{"compound": "SiH3N(CH3)2* dissociation to SiH2N(CH3)2* + H* on the (111) face of Si-terminated CoSi2 carrying 6.3 CH2CHCH2 per nm²", "system": "1.12 nm² of surface per periodic cell", "method": "harmonic transition-state theory on RPBE//rev-vdW-DF2", "remark": "the surface itself rearranges; the search may have missed a lower arrangement of the layer; no saddle, and the path may rise further; may be too fast, as any rise to the separated fragments isn't counted; the reactant is unbound in this method, so this means little", "log10 of the forward rate coefficient in s⁻¹ at 200 °C": -17.0, "log10 of the forward rate coefficient in s⁻¹ at 300 °C": -12.2, "log10 of the forward rate coefficient in s⁻¹ at 400 °C": -8.9}
{"compound": "ligand-loss step Al(N(CH3)2)3F(ad) → Al(N(CH3)2)2F(ad) + N(CH3)2(ad) on the Al/Ru-terminated RuAl(110) slab", "method": "harmonic transition-state theory on r²SCAN+rVV10//rev-vdW-DF2", "remark": "the same calculation in rev-vdW-DF2 missed its lab check on barriers; the slab's lower magnetic state isn't used", "log10 of the forward rate coefficient in s⁻¹ at 200 °C": 10.5, "log10 of the forward rate coefficient in s⁻¹ at 300 °C": 10.8, "log10 of the forward rate coefficient in s⁻¹ at 400 °C": 11.1, "log10 k_b (s⁻¹ per site, unit coverages) at 300 °C": 6.1}